With r2SCAN+U, we obtain for the lead titanium oxide PbTi2O6 [C2/m] (element: O) a surface oxygen vacancy formation energy of 0.36 eV. Calculations on ilmenite-type MnSnO3 [R-3] with r2SCAN+U yield a surface oxygen vacancy formation energy of 4.36 eV. With r2SCAN+U, we obtain for the niobium vanadium oxide NbV3O8 [Amm2] (element: O) a surface oxygen vacancy formation energy of 2.76 eV. With r²SCAN, we obtain for the zinc vanadium oxide ZnV3O8 [Iba2] a surface oxygen vacancy formation energy of 4.11 eV. Calculations on the potassium thorium vanadium oxide KTh2V3O12 [C2/c] with r2SCAN+U yield a surface oxygen vacancy formation energy of 3.88 eV. With r2SCAN+U, we obtain for the nickel manganese indium oxide NiMnIn2O6 [P2_1/c] a surface oxygen vacancy formation energy of 1.24 eV. Calculations on the bismuth nickel oxide Bi2NiO6 [P4_2/mnm] with r2SCAN+U yield a surface oxygen vacancy formation energy of -0.16 eV. Calculations on the yttrium vanadium oxide Y2VO5 [C2/c] with r2SCAN+U yield a surface oxygen vacancy formation energy of 4.74 eV.